Calculated properties

r2SCAN predicts that an O vacancy defect near the interface of an amorphous SiO₂ film with a β-Ga₂O₃(-201) substrate (1.7 Å into the β-Ga2O3 from interface 1, total charge 0, reaction: the O vacancy + H2 → 2 H on its cations) (remark: one path at one site in one model; not checked against measurements) has a transition-state energy relative to the isolated neutral site and gas-phase H₂ of 2.11 eV and a ΔE_FS vs. neutral site + H₂(g) of 0.16 eV.

HISS predicts that a regular As-As bond near the interface of Al2O3 on As-terminated GaAs(001) (1.5 Å into the GaAs from interface 2, the lower As-terminated (001) face of GaAs against Al2O3, total charge 0, reaction: among the atoms of As-As + H2, a step that breaks As-As, As-H, As-H, O-Al and Al-H and forms As-H, As-H and As-H) (remark: one path at one site in one model; a more direct path may be much lower; an end point may not be fully relaxed; more than one step, with one saddle converged; r2SCAN's zero-point terms may not suit the hybrids; not checked against measurements) has a transition-state energy relative to the isolated neutral site and gas-phase H₂ of 1.13 eV.